DFT results

Cl_O defect in a-In-Ga-Zn-O with a cation ratio of In:Ga:Zn = 5:1:6, at an O site originally bonded to Zn at 1.91 Å, Zn at 1.93 Å, Zn at 1.94 Å, Zn at 1.98 Å; HSE06 (remark: a learned potential made the glass; not checked against measurements; one site in one model); energy of the oxygen vacancy filling reaction with half a molecule of Cl₂ (defect charge 0 unfilled and +1 filled, Fermi level at the conduction band minimum, negative if favoured): -1.61 eV; energy of the oxygen vacancy filling reaction with half a molecule of Cl₂ (defect charge +2 unfilled and +1 filled, Fermi level at the conduction band minimum, negative if favoured): -1.79 eV
N_O defect in a-Ga-Zn-O (Ga/Zn = 1/5), at an O site originally bonded to Zn at 1.88 Å, Zn at 1.90 Å, Ga at 1.98 Å; HISS (remark: a learned potential made the glass; not checked against measurements, and a related check on crystals missed; one site in one model; includes a lasting rearrangement of the glass); energy of the oxygen vacancy filling reaction with half a molecule of N₂ (defect charge 0 unfilled and -1 filled, Fermi level at the conduction band minimum, negative if favoured): 0.71 eV; energy of the oxygen vacancy filling reaction with half a molecule of N₂ (defect charge +2 unfilled and -1 filled, Fermi level at the conduction band minimum, negative if favoured): -0.55 eV
F_O defect in a-Ga-Zn-O (Ga/Zn = 1/1), at an O site originally bonded to Ga at 1.89 Å, Zn at 1.94 Å, Zn at 1.97 Å, Zn at 2.05 Å; DD-PBE0 (remark: a learned potential made the glass; not checked against measurements; one site in one model; includes a lasting rearrangement of the glass); energy of the oxygen vacancy filling reaction with half a molecule of F₂ (defect charge 0 unfilled and +1 filled, Fermi level at the conduction band minimum, negative if favoured): -3.16 eV; energy of the oxygen vacancy filling reaction with half a molecule of F₂ (defect charge +2 unfilled and +1 filled, Fermi level at the conduction band minimum, negative if favoured): -6.09 eV
Cl_O defect in a-In-Zn-O (In/Zn = 1/1), at an O site originally bonded to In at 2.10 Å, In at 2.14 Å, In at 2.17 Å, In at 2.18 Å; HISS (remark: a learned potential made the glass; not checked against measurements; one site in one model); energy of the oxygen vacancy filling reaction with half a molecule of Cl₂ (defect charge 0 unfilled and +1 filled, Fermi level at the conduction band minimum, negative if favoured): -1.81 eV; energy of the oxygen vacancy filling reaction with half a molecule of Cl₂ (defect charge +2 unfilled and +1 filled, Fermi level at the conduction band minimum, negative if favoured): -1.54 eV
nitrogen substituting for oxygen in amorphous InGaZnO₄, at an O site originally bonded to Ga at 1.92 Å, Zn at 2.00 Å, Ga at 2.11 Å, In at 2.25 Å; HSE06 (remark: a learned potential made the glass; not checked against measurements, and a related check on crystals missed; one site in one model); energy of the oxygen vacancy filling reaction with half a molecule of N₂ (defect charge 0 unfilled and -1 filled, Fermi level at the conduction band minimum, negative if favoured): -0.47 eV; energy of the oxygen vacancy filling reaction with half a molecule of N₂ (defect charge +2 unfilled and -1 filled, Fermi level at the conduction band minimum, negative if favoured): -0.11 eV
N_O defect in a-In-Ga-O (In/Ga = 2/1), at an O site originally bonded to In at 2.12 Å, In at 2.15 Å, In at 2.24 Å, In at 2.26 Å; r²SCAN (remark: a learned potential made the glass; not checked against measurements, and a related check on crystals missed; one site in one model); energy of the oxygen vacancy filling reaction with half a molecule of N₂ (defect charge 0 unfilled and -1 filled, Fermi level at the conduction band minimum, negative if favoured): 0.39 eV; energy of the oxygen vacancy filling reaction with half a molecule of N₂ (defect charge +2 unfilled and -1 filled, Fermi level at the conduction band minimum, negative if favoured): 0.78 eV
N_O defect in a-In-Zn-O (In/Zn = 1/2), at an O site originally bonded to Zn at 1.96 Å, Zn at 2.03 Å, In at 2.06 Å, In at 2.46 Å; HISS (remark: a learned potential made the glass; not checked against measurements, and a related check on crystals missed; one site in one model); energy of the oxygen vacancy filling reaction with half a molecule of N₂ (defect charge 0 unfilled and -1 filled, Fermi level at the conduction band minimum, negative if favoured): 0.95 eV; energy of the oxygen vacancy filling reaction with half a molecule of N₂ (defect charge +2 unfilled and -1 filled, Fermi level at the conduction band minimum, negative if favoured): -1.63 eV
F on O's site in amorphous In-Ga oxide (In:Ga = 1:5), at an O site originally bonded to Ga at 1.84 Å, Ga at 1.87 Å, In at 2.09 Å; HSE06 (remark: a learned potential made the glass; not checked against measurements; one site in one model; includes a lasting rearrangement of the glass); energy of the oxygen vacancy filling reaction with half a molecule of F₂ (defect charge 0 unfilled and +1 filled, Fermi level at the conduction band minimum, negative if favoured): -4.06 eV; energy of the oxygen vacancy filling reaction with half a molecule of F₂ (defect charge +2 unfilled and +1 filled, Fermi level at the conduction band minimum, negative if favoured): -5.56 eV